{"formula": "SnGe5SiC", "sg": "Pm", "xc": "GFN1-xTB (tight binding)", "compression modulus [GPa]": 80}
{"formula": "ZrPb2S5Se", "sg": "P3m1, no. 156", "xc": "PET-OMat-S+D3(BJ) (machine-learned potential)", "compression modulus [GPa]": 33}
{"formula": "Hf5C", "sg": "R-3m", "xc": "rVV10", "compression modulus [GPa]": 120}
{"formula": "Zr2Sn", "sg": "I4/mcm, no. 140", "xc": "DFT (LDA)", "compression modulus [GPa]": 117}
{"formula": "ordered GeI0.75Br1.25", "sg": "Cm, no. 8", "xc": "rVV10", "compression modulus [GPa]": 19}
{"formula": "Ca6AgAuGa4", "sg": "I4/mmm, no. 139", "xc": "DFT (PBEsol)", "compression modulus [GPa]": 44}
{"formula": "Sn2GePb5", "sg": "P3m1, no. 156", "xc": "PET-OMat-S (machine-learned potential)", "compression modulus [GPa]": 30}
{"formula": "ordered LiCuSe0.5Te0.5", "sg": "P-6m2, no. 187", "xc": "DFT (PBEsol)", "compression modulus [GPa]": 46}
{"formula": "Al4C2SSe", "sg": "I-4", "xc": "DFT (PBEsol)", "compression modulus [GPa]": 111}
{"formula": "ScNi2P2", "sg": "P-3m1, no. 164", "xc": "PET-OMAD-S (machine-learned potential)", "compression modulus [GPa]": 136}
{"formula": "MnNi4Ga3", "sg": "R-3m, no. 166", "xc": "PET-OMat-S (machine-learned potential)", "compression modulus [GPa]": 150}
{"formula": "Sc3Au2Zn", "sg": "P4/mmm", "xc": "MACE-MPA-0 (machine-learned potential)", "compression modulus [GPa]": 77}
{"formula": "HgZn3Se2Te2", "sg": "P3m1", "xc": "Stillinger-Weber (force field)", "compression modulus [GPa]": 63}
{"formula": "NbTi3Si2Ge2", "sg": "Pm, no. 6", "xc": "DFT (PBEsol)", "compression modulus [GPa]": 155}
{"formula": "TiIn3", "sg": "I4/mmm, no. 139", "xc": "HSE12s", "compression modulus [GPa]": 84}
{"formula": "ordered Hg0.125Zn0.875S0.75Te0.25", "sg": "P3m1, no. 156", "xc": "PET-OMat-S+D3(BJ) (machine-learned potential)", "compression modulus [GPa]": 62}
{"formula": "NaAsTi2O6", "sg": "C2/m, no. 12", "xc": "DFT (PBEsol)", "compression modulus [GPa]": 81}
{"formula": "TiVCSi", "sg": "Pmm2, no. 25", "xc": "PET-MAD-S 1.6 (machine-learned potential)", "remark": "doubtful: the cell is unstable against strain in DFT", "compression modulus [GPa]": 156}
{"formula": "TiTaW2Mo4", "sg": "P4/mmm", "xc": "DFT (PBEsol)", "compression modulus [GPa]": 261}
{"formula": "TiNi4Ga", "sg": "Cmmm, no. 65", "xc": "DFT (PBEsol)", "compression modulus [GPa]": 190}
{"formula": "ordered Rb0.25K0.75IBr0.5Cl0.5", "sg": "P1, no. 1", "xc": "DFT (r2SCAN)", "compression modulus [GPa]": 11}
{"formula": "Ba2IrZnN", "sg": "P4/mmm, no. 123", "xc": "DFT (PBEsol)", "compression modulus [GPa]": 67}
{"formula": "Sr2Rh2GeSi", "sg": "P4mm", "xc": "DFT (PBEsol)", "compression modulus [GPa]": 37}
{"formula": "Sr3CaMg2", "sg": "P4/mmm", "xc": "PET-OMAD-S (machine-learned potential)", "compression modulus [GPa]": 17}